Computed values

## InAlO3 (P63/mmc), (10-10) surface, 8.5 Å film
GGA-PBEsol results
surface energy: 1.05 J/m²

## MgInAlO4 (R3m)
GGA-PBEsol results
hole mass (harmonic mean over directions): 2.507 m_e
shear modulus (Hill average): 67.33 GPa
Young's modulus (Hill average): 178.1 GPa
elastic constant C11: 255.5 GPa
elastic constant C12: 132.2 GPa

## V3TaNb2C6 (P-6)
PET-OMAD-S (machine-learned potential) results
volume: 11.0 Å³ per atom

## FeB-type titanium monoboride, (001) slab, 9.1-Å-thick slab
GGA-PBEsol results
mean distance to the nearest neighbour: 2.015 Å
distance between the film's outermost nuclei: 7.979 Å
shortest distance between two atoms: 1.740 Å

## Co3Fe (Pm-3m)
PET-OMat-S (machine-learned potential) results
volume: 11.1 Å³ per atom

## CoCu (P-6m2), (11-20) slab, 4.9-Å-thick slab
PW91 results
density of states within about 0.2 eV of the Fermi level: 1.099 states/eV per atom
largest spin moment on one atom: 1.934 μB

## Ca3Hg3AsP2 (P-6)
GGA-PBEsol results
remark: doubtful: the cell and its end members may not have kept one structure
energy of mixing from CaHgAs and CaHgP in the P-62m structure: 0.927 meV/atom

## zinc-blende GaN (F-43m), (110) surface, 6.4 Å film
LDA results
electron affinity: 4.53 eV
observed: GaN (P63mc): electron affinity 4.1 eV

## Al2Cu (P-3m1), (10-10) surface, 12.3 Å film
GGA-PBEsol results
remark: doubtful
density of states within about 0.2 eV of the Fermi level: 0.343 states/eV per atom

## BiSbSTe2 (R3m)
PBEsol+D3 results
remark: doubtful: it includes the strain energy of another functional's geometry
formation energy: -0.20 eV per atom

## NdMn6Si3Ge3 (P3m1)
GGA-PBE results
volume: 14.1 Å³ per atom

## LiScS2 (R-3m), (11-20) slab, 7.4-Å-thick slab
HSE results
electron affinity: 3.00 eV